compound  space group  system  functional  remark  result  experimental value
Ba3In2O6  I4/mmm  (101) surface, 8.2 Å film  PBE  doubtful: it includes the strain energy of another functional's geometry  γ_surf 0.7 J/m^2  -
RhCo(11-20) surface  P-6m2  6.6 Å slab  PBE  -  density of states within about 0.2 eV of the Fermi energy 1.322 states/eV per atom; spin polarization around the Fermi energy -41.80 %; largest on-site spin moment 2.056 μB  -
GeSb2Se4  R3m  sheet, 1 ML  LDA  doubtful  E_vac − E_VBM 5.0 eV  -
PbBr2  Cmce  sheet, 1 ML  LAK  -  E_vac − E_VBM 7.4 eV  -
SnPt2Se6  C2/m  -  PBE+D3(BJ)  -  lattice parameter a 11.43 Å; b lattice parameter 3.765 Å; cell length c 10.26 Å; density ρ 7.962 g/cm^3; average nearest-neighbor distance ⟨d_NN⟩ 2.538 Å; angle between the a and c axes of the conventional cell 111.9 deg  -
YSc3AlN5  Cm  -  LDA  -  average volume per atom 11 Å³/atom  -
Li3Sb  P63/mmc  -  LDA  -  lattice parameter a 4.565 Å; cell length c 8.115 Å  a = 4.7, c = 8.31 Å (Na3As type)
TiV3O8  Immm  -  PBE  -  formation energy -2.5 eV/atom  -
MgPb  C2/m  (001) surface, 5.4 Å film  EAM (force field)  -  γ_surf 0.5 J/m^2  -
K2Au8SnGe3  Fmm2  -  WC  doubtful: it includes the strain energy of another functional's geometry  E_mix (ref. KAu4Sn2 and KAu4Ge2, both I4/mcm) 3.212 meV atom⁻¹  -
barringerite (Fe2P)  -  substitutional Ni impurity at the Fe site (15-fold site), Ni doping level: 16.7%  PBEsol  -  density of states within about 0.4 eV of the Fermi energy 0.815 states/eV per atom; spin polarization around the Fermi energy -42.83 %; total spin magnetic moment of the cell 6.855 μB; largest on-site spin moment 2.049 μB  -
RuIr3O8  Cmmm  -  SevenNet-l3i5 (machine-learned potential)  without LO-TO splitting  highest-frequency Γ mode without LO–TO splitting 688 cm^-1  -
CaZrS3  Pnma  (010) surface, 7.4 Å film  PBEsol  -  γ_surf 0.7 J/m^2  -
YTaO4  P21  (100) surface, 5.1 Å film  r2SCAN  -  E_vac − E_VBM 7.0 eV  -
beta-PbO  Pbcm  sheet, 1 layer  r2SCAN+rVV10  -  electron affinity (EA) 1.9 eV  -
Mg6SeSTe4  Cm  -  PBEsol  doubtful  conduction-band effective mass 0.24 m₀  -